{"formula": "monoclinic Ga1 In1 O4 Zn1", "sg": "P2/m, monoclinic", "case": "gallium-site tin neighboring a missing gallium atom, Ga and Zn ordered in rows, charge -1, spin 1/2, about C1 symmetry, nucleus: Zn with 4 O at 1.96 to 1.99 Å, 1.99 Å from the atom with the most spin", "xc": "PBEsol on HSE06 geometries", "remark": "this charge is never the stable one", "quadrupole coupling eQVzz/h of ⁶⁷Zn [MHz]": 8.73, "net spin on the atom (in its Voronoi cell) [electrons]": 0.017}